Crystal  Space group  Functional  Largest atomic spin magnetic moment [Bohr magnetons]
Cr2SbO6  P42/mnm  r²SCAN  2.570